Calculations on the (10-10) facet of GaN (13.8 Å thick layer) with PBEsol yield a mean distance to the nearest neighbour of 1.902 Å, a distance between the film's outermost nuclei of 11.91 Å and a shortest distance between two atoms of 1.812 Å.
Calculations on the (001) facet of krutaite (CuSe$_2$) (9.1 Å thick layer) with PBEsol yield a mean distance to the nearest neighbour of 2.404 Å, a distance between the film's outermost nuclei of 7.530 Å and a shortest distance between two atoms of 2.371 Å.
Calculations on the (100) surface of B11 TiAg in P4/nmm (7.2 Å film) with PBEsol yield a mean distance to the nearest neighbour of 2.738 Å, a distance between the film's outermost nuclei of 5.750 Å and a shortest distance between two atoms of 2.616 Å.
Calculations on the (110) surface of rock-salt HfN in Fm-3m (6.4 Å film) with PBE yield a mean distance to the nearest neighbour of 2.183 Å, a distance between the film's outermost nuclei of 4.677 Å and a shortest distance between two atoms of 2.173 Å.
Calculations on a sheet of TaSnS3Se in Pm (1 layer) with r²SCAN+D3(BJ) yield a mean distance to the nearest neighbour of 2.488 Å, a height between the outermost atoms of 2.969 Å, a lattice constant a of 3.595 Å and a lattice constant b of 6.524 Å.
Calculations on the (110) facet of Li$_3$Hg in Fm-3m (4.6 Å thick layer) with PBE yield a mean distance to the nearest neighbour of 2.847 Å, a distance between the film's outermost nuclei of 3.098 Å and a shortest distance between two atoms of 2.830 Å.
Calculations on the (100) facet of Ni$_2$HfSi$_2$ in I4/mmm (3.8 Å thick layer) with PBE yield a mean distance to the nearest neighbour of 2.332 Å, a distance between the film's outermost nuclei of 2.384 Å and a shortest distance between two atoms of 2.240 Å.
With PBEsol, we obtain for a (110) film of InN (around 8 angstroms thick, outermost indium swapped out for aluminum) a mean distance to the nearest neighbour of 2.109 Å, a height between the outermost atoms of 6.312 Å and a distance from a replaced site to the nearest atom of the rest of the film of 1.966 Å.
With PBEsol, we obtain for the (10-10) surface of In6PN5 in P31m (10.9 Å film) a mean distance to the nearest neighbour of 2.148 Å, a distance between the film's outermost nuclei of 9.296 Å and a shortest distance between two atoms of 2.051 Å.
Calculations on the (110) surface of zinc-blende GaP in F-43m (3.9 Å film) with PBE yield a mean distance to the nearest neighbour of 2.306 Å, a distance between the film's outermost nuclei of 2.350 Å and a shortest distance between two atoms of 2.306 Å.
Calculations on the (010) facet of NiCoGeSi in Pmn2$_1$ (5.3 Å thick layer) with PBEsol yield a mean distance to the nearest neighbour of 2.316 Å, a distance between the film's outermost nuclei of 4.555 Å and a shortest distance between two atoms of 2.285 Å.
Calculations on the (110) facet of NiO in Fm-3m (5.7 Å thick layer) with LDA (remark: doubtful) yield a mean distance to the nearest neighbour of 1.942 Å, a distance between the film's outermost nuclei of 4.251 Å and a shortest distance between two atoms of 1.892 Å.
Calculations on a (001) film of TaW2 (about 14 Å thick ({110} on the underlying cubic axes), with Mo for the outermost W) with PBEsol yield a mean distance to the nearest neighbour of 2.698 Å, a height between the outermost atoms of 11.12 Å and a distance from a replaced site to the nearest atom of the rest of the film of 2.696 Å.
Calculations on the (11-20) surface of YTaC2 in R-3m (9.7 Å film) with LDA yield a mean distance to the nearest neighbour of 2.158 Å, a distance between the film's outermost nuclei of 8.366 Å and a shortest distance between two atoms of 2.028 Å.
With PBE, we obtain for the (11-20) facet of Al$_2$GaAsSb$_2$ in P3m1 (6.4 Å thick layer) a mean distance to the nearest neighbour of 2.578 Å, a distance between the film's outermost nuclei of 4.976 Å and a shortest distance between two atoms of 2.450 Å.
Calculations on the (010) facet of NiPdGeSi in Pmc2$_1$ (12.1 Å thick layer) with PBE yield a mean distance to the nearest neighbour of 2.374 Å, a distance between the film's outermost nuclei of 10.79 Å and a shortest distance between two atoms of 2.341 Å.
With PBE, we obtain for the (100) facet of NiPd in C2/m (17.4 Å thick layer) a mean distance to the nearest neighbour of 2.543 Å, a distance between the film's outermost nuclei of 15.36 Å and a shortest distance between two atoms of 2.458 Å.
With r2SCAN, we obtain for the (100) facet of Pt2Mo-type Ni$_2$V in Immm (5.0 Å thick layer) a mean distance to the nearest neighbour of 2.392 Å, a distance between the film's outermost nuclei of 3.554 Å and a shortest distance between two atoms of 2.359 Å.
Calculations on the (001) facet of Al$_{12}$W in Im-3 (11.3 Å thick layer) with PBEsol yield a mean distance to the nearest neighbour of 2.688 Å, a distance between the film's outermost nuclei of 10.01 Å and a shortest distance between two atoms of 2.618 Å.
Calculations on the (311) facet of Cu (10.7 Å thick layer) with PBEsol yield a mean distance to the nearest neighbour of 2.469 Å, a distance between the film's outermost nuclei of 9.459 Å and a shortest distance between two atoms of 2.438 Å.
With PBE, we obtain for the (11-20) facet of Ta$_2$CSe in P-6m2 (6.4 Å thick layer) a mean distance to the nearest neighbour of 2.247 Å, a distance between the film's outermost nuclei of 5.666 Å and a shortest distance between two atoms of 2.036 Å.
With PBE, we obtain for the (110) facet of L10 CuAu in P4/mmm (12.3 Å thick layer) a mean distance to the nearest neighbour of 2.687 Å, a distance between the film's outermost nuclei of 10.24 Å and a shortest distance between two atoms of 2.660 Å.
Calculations on the (11-20) facet of FeNi in P-6m2 (6.2 Å thick layer) with PBEsol yield a mean distance to the nearest neighbour of 2.408 Å, a distance between the film's outermost nuclei of 4.898 Å and a shortest distance between two atoms of 2.395 Å.
Calculations on the (010) facet of Ni$_2$CoTiSi$_2$ in Pmc2$_1$ (20.5 Å thick layer) with LDA yield a mean distance to the nearest neighbour of 2.276 Å, a distance between the film's outermost nuclei of 19.19 Å and a shortest distance between two atoms of 2.138 Å.
With PBE, we obtain for the (11-20) facet of TaAlCSi in R3m (7.6 Å thick layer) a mean distance to the nearest neighbour of 2.141 Å, a distance between the film's outermost nuclei of 6.517 Å and a shortest distance between two atoms of 2.003 Å.
With PBEsol, we obtain for the (100) surface of orthorhombic ZnSiN2 in Pna21 (7.9 Å film) a mean distance to the nearest neighbour of 1.746 Å, a distance between the film's outermost nuclei of 6.357 Å and a shortest distance between two atoms of 1.646 Å.
With PBE, we obtain for the (10-10) facet of wurtzite BP in P6$_3$mc (5.5 Å thick layer) a mean distance to the nearest neighbour of 1.885 Å, a distance between the film's outermost nuclei of 3.772 Å and a shortest distance between two atoms of 1.844 Å.
Calculations on the (11-20) facet of TlSbPBr in R3m (7.9 Å thick layer) with PBEsol yield a mean distance to the nearest neighbour of 2.721 Å, a distance between the film's outermost nuclei of 8.401 Å and a shortest distance between two atoms of 2.537 Å.
With PBEsol, we obtain for the (100) facet of SbVO$_4$ in I-4m2 (3.9 Å thick layer) a mean distance to the nearest neighbour of 1.799 Å, a distance between the film's outermost nuclei of 3.725 Å and a shortest distance between two atoms of 1.581 Å.
With PBE, we obtain for the (010) surface of Ga3P2Sb in Imm2 (12.2 Å film) a mean distance to the nearest neighbour of 2.426 Å, a distance between the film's outermost nuclei of 10.59 Å and a shortest distance between two atoms of 2.382 Å.
Calculations on the (11-20) facet of ordered AlSb$_{0.5}$P$_{0.5}$ in R3m (4.1 Å thick layer) with PBEsol yield a mean distance to the nearest neighbour of 2.386 Å, a distance between the film's outermost nuclei of 2.974 Å and a shortest distance between two atoms of 2.303 Å.
With PBE, we obtain for the (010) facet of PbAu$_2$BaO$_4$ in C2/m (5.7 Å thick layer) a mean distance to the nearest neighbour of 2.078 Å, a distance between the film's outermost nuclei of 3.850 Å and a shortest distance between two atoms of 1.938 Å.